Calculated properties

| Compound | Case | Theory | Remark | Result |
|---|---|---|---|---|
| (0001) LaF₃ surface | ligand transfer F* + B(OCH3)3 → OCH3* + BF(OCH3)2, which hands OCH3 to a top La atom (originally bonded to 9 F), 1.33 nm^2 surface supercell | r2SCAN+rVV10 | the saddle covers only a later part of the step | Bader charge on the reacting F atom in the transition state -0.87 e; Bader charge on the reacting B atom in the transition state 2.44 e; Bader charge on the reacting O atom in the transition state -1.23 e |
| fivefold-coordinated site on ScF₃(100) | ligand transfer F* + AlCl(CH3)2 → CH3* + AlFCl(CH3), which hands CH3 to a top Sc atom (originally bonded to 5 F; already with 2 CH3 in place of as many F), 1.62 nm^2 surface supercell | r2SCAN+rVV10 | - | Bader charge on the reacting F atom in the transition state -0.86 e; Bader charge on the reacting Al atom in the transition state 2.48 e; Bader charge on the reacting C atom in the transition state -0.50 e |